First-principles data

C8 O8 Y1 Zr12 [R3̄m] was studied in r²SCAN, where its bulk modulus K equals 137 GPa. The (011̄2) surface of N4 Na1 Nb3 [P3̄m1] was studied in r²SCAN, where its work function φ equals 3.74 eV. NaAgMgSiO4 [Pc] was studied in r²SCAN+rVV10, where its calculated band gap equals 2.15 eV. TeSe2 [P-3m1] was studied in HSE06, where its calculated band gap equals 0.37 eV.